Simulation summary

When heavily Al-doped Si3Ge (P-4m2) with 0.694% substitution on the Si sublattice (2.5×10²⁰ cm⁻³) (ordered alloy, periodic array of neutral dopants, site beside 2 Si and 2 Ge, at the undoped r2SCAN lattice, site symmetry mm2) is calculated with r²SCAN (remark: not checked against measurements; another form is close in energy, and other methods may prefer it), the average distance from Al to its nearest neighbors is 2.428 Å, the shortest bond length around Al is 2.421 Å, the longest Al nearest-neighbor bond length is 2.436 Å, the displacement of the Al atom from its ideal lattice site is 0.01 Å, the average nearest-neighbor distance of the replaced atom in the undoped crystal is 2.379 Å and the average linear lattice expansion if the cell were free to relax is 0.041 %.